Computed values

zinc-blende HfC (uniaxial [111] strain of -1.2%) was studied in SevenNet-l3i5+D3(BJ) (machine-learned potential), where its lowest zone-centre optic mode frequency (negative when imaginary) equals 484.1 cm⁻¹. In2Ga2N3Sb (space group Amm2) was studied in DFT (LDA) (remark: doubtful: it includes the strain energy of another functional's geometry), where its formation energy equals 0.14 eV atom⁻¹.